{"compound": "wurtzite-type BeO with zinc substituted on 50% of the cation sites", "system": "stress-free, Be24Zn24O48 SQS supercell, one configuration", "method": "r²SCAN+rVV10", "mean interatomic distance from Be to its bonded neighbors [Å]": 1.670}